First-principles data

[DFT-PBEsol] AgAu2Zn (P4/mmm): volume = 16.0 Å³ per atom
[DFT-HSE06] Cs2GeP2 (Ibam): energy of formation = -0.44 eV per atom
[DFT-HSE06] CrMo2Ta3 (P4/mmm): density of states within about 0.2 eV of the Fermi level = 0.704 states/eV per atom
[DFT-r2SCAN] Br3In2K (Immm): highest zone-centre vibration of the computed cell = 127.0 cm⁻¹
[DFT-r2SCAN] Sc2AsTe (P63/mmc), -2% biaxial strain in the (0001) plane (remark: without LO-TO splitting): top optical phonon = 270 cm⁻¹
[PET-OMAD-S (machine-learned potential)] Al2Ga2In3P7 (I-4m2): volume = 22.4 Å³ per atom
[DFT-HSE06] AuCa2Pd (P4/mmm): energy of formation = -0.74 eV per atom
[PET-OMat-S (machine-learned potential)] Al3Rh4Ti (P4/mmm): volume = 13.9 Å³ per atom